Calculated properties

We ran a mean-field microkinetic model on rev-vdW-DF2 (worse than guessing on published processes) on thermal ALD of TiSi2 on Si/Ti-terminated C54-TiSi2(131) (axes a < b < c) from Ti(N(CH3)2)3Cp, then SiH2Cl2 (doses: 10 Pa for 2 s then 100 Pa for 10 s, with 5 s purges) (remark: this model missed its lab check; the precursor already loosens a ligand as it lands; the model has no sink for the precursor's carbon, so any that stays limits growth; saturation is unsure, as dense layers rebuild the surface; no growth of TiSi2, with solid SiC favoured; that may be false, as this functional puts deposition too far uphill) and found that its net Si GPC at 100 °C is 0.00 atoms/nm², its net Ti GPC at 100 °C is 0.00 atoms/nm², its net Si GPC at 200 °C is 0.00 atoms/nm², its net Ti GPC at 200 °C is 0.00 atoms/nm², its net Si GPC at 300 °C is 0.00 atoms/nm² and its net Ti GPC at 300 °C is 0.00 atoms/nm².